DFT results

- hexagonal ZnAgSc [P63/mmc, hexagonal]: DFT (r2SCAN) Vzz at the Zn nucleus 9.19 ×10²¹ V/m², (Vxx − Vyy)/Vzz at the Zn site 0.00, abs(CQ) for Zn 27.1 MHz, max. NQR freq. (Zn) 8.14 MHz
- tetragonal CuLaAsO [P4/nmm, tetragonal]: DFT (r2SCAN) Vzz at the La nucleus 7.69 ×10²¹ V/m², (Vxx − Vyy)/Vzz at the La site 0.00, abs(CQ) for La 38.3 MHz, max. NQR freq. (La) 8.20 MHz, Vzz at the Cu nucleus 0.60 ×10²¹ V/m², (Vxx − Vyy)/Vzz at the Cu site 0.00
- monoclinic ZnCu2Mg2 [C2/c, monoclinic]: DFT (r2SCAN) Vzz at the Mg nucleus 0.76 ×10²¹ V/m², (Vxx − Vyy)/Vzz at the Mg site 0.84, abs(CQ) for Mg 3.66 MHz, max. NQR freq. (Mg) 0.995 MHz, Vzz at the Cu nucleus -4.11 ×10²¹ V/m², (Vxx − Vyy)/Vzz at the Cu site 0.78
- cubic GaAg4La [F-43m, cubic]: DFT (r2SCAN) Vzz at the La nucleus 0.00 ×10²¹ V/m², Vzz at the Ag nucleus -9.98 ×10²¹ V/m², (Vxx − Vyy)/Vzz at the Ag site 0.00, Vzz at the Ga nucleus 0.00 ×10²¹ V/m²
- monoclinic C8H5LiO4 [P21/c, monoclinic]: r²SCAN+rVV10 Vzz at the Li nucleus 0.06 ×10²¹ V/m², (Vxx − Vyy)/Vzz at the Li site 0.59, abs(CQ) for Li 0.058 MHz, max. NQR freq. (Li) 0.031 MHz
- hexagonal Ga2Zr6B [P-62m, hexagonal]: DFT (r2SCAN) Vzz at the Ga nucleus 9.04 ×10²¹ V/m², (Vxx − Vyy)/Vzz at the Ga site 0.00, abs(CQ) for Ga 37.4 MHz, max. NQR freq. (Ga) 18.7 MHz, Vzz at the B nucleus -0.92 ×10²¹ V/m², (Vxx − Vyy)/Vzz at the B site 0.00
- CsTl2TaO4 [Imm2]: DFT (r2SCAN) Vzz at the Ta nucleus -11.6 ×10²¹ V/m², (Vxx − Vyy)/Vzz at the Ta site 0.70, abs(CQ) for Ta 888 MHz, max. NQR freq. (Ta) 180 MHz
- tetragonal ZrAs2 [P4/nmm, tetragonal]: DFT (r2SCAN) Vzz at the Zr nucleus 0.38 ×10²¹ V/m², (Vxx − Vyy)/Vzz at the Zr site 0.00, abs(CQ) for Zr 1.63 MHz, max. NQR freq. (Zr) 0.489 MHz
- rhombohedral ScYGeSe [R3m, rhombohedral]: DFT (r2SCAN) Vzz at the Y nucleus 0.67 ×10²¹ V/m², (Vxx − Vyy)/Vzz at the Y site 0.00, Vzz at the Sc nucleus 0.27 ×10²¹ V/m², (Vxx − Vyy)/Vzz at the Sc site 0.00, abs(CQ) for Sc 1.44 MHz, max. NQR freq. (Sc) 0.309 MHz
- Ba4NiTa10O30 [C2]: r²SCAN+U Vzz at the Ni nucleus 5.53 ×10²¹ V/m², (Vxx − Vyy)/Vzz at the Ni site 0.66, abs(CQ) for Ni 21.7 MHz, max. NQR freq. (Ni) 11.6 MHz
- hexagonal Po2Se [P63mc, hexagonal]: r²SCAN+rVV10 Vzz at the Se nucleus -1.44 ×10²¹ V/m², (Vxx − Vyy)/Vzz at the Se site 0.00
- monoclinic MgPa2Sb2N2 [C2/m, monoclinic]: DFT (r2SCAN) Vzz at the Mg nucleus -2.57 ×10²¹ V/m², (Vxx − Vyy)/Vzz at the Mg site 0.01, abs(CQ) for Mg 12.3 MHz, max. NQR freq. (Mg) 3.70 MHz, Vzz at the Sb nucleus -1.22 ×10²¹ V/m², (Vxx − Vyy)/Vzz at the Sb site 0.74
- Ca4PdGe [C2/c]: DFT (r2SCAN) Vzz at the Pd nucleus 10.5 ×10²¹ V/m², (Vxx − Vyy)/Vzz at the Pd site 0.41, abs(CQ) for Pd 167 MHz, max. NQR freq. (Pd) 48.5 MHz, Vzz at the Ge nucleus 6.00 ×10²¹ V/m², (Vxx − Vyy)/Vzz at the Ge site 0.11
- orthorhombic Al2GaPdLa [Imm2, orthorhombic]: DFT (r2SCAN) Vzz at the La nucleus 7.20 ×10²¹ V/m², (Vxx − Vyy)/Vzz at the La site 0.10, abs(CQ) for La 35.8 MHz, max. NQR freq. (La) 7.67 MHz, Vzz at the Pd nucleus -2.21 ×10²¹ V/m², (Vxx − Vyy)/Vzz at the Pd site 0.52
- tetragonal RuKP [P4/nmm, tetragonal]: r²SCAN+rVV10 Vzz at the K nucleus -1.00 ×10²¹ V/m², (Vxx − Vyy)/Vzz at the K site 0.00, abs(CQ) for K 1.45 MHz, max. NQR freq. (K) 0.727 MHz, Vzz at the Ru nucleus 6.93 ×10²¹ V/m², (Vxx − Vyy)/Vzz at the Ru site 0.00
- Ba4Pt2Cl [R-3m]: r²SCAN+rVV10 Vzz at the Cl nucleus -0.72 ×10²¹ V/m², (Vxx − Vyy)/Vzz at the Cl site 0.00, abs(CQ) for Cl 1.43 MHz, max. NQR freq. (Cl) 0.714 MHz